r²SCAN gives SrPd$_2$Ga$_2$ (I4/mmm) a shear modulus of 18.6 GPa, a Young's modulus of 51.9 GPa, a Poisson ratio of 0.39, a density of 7.21 g/cm³, a hydrostatic bulk modulus of 81.0 GPa and a universal anisotropy index of 1.7.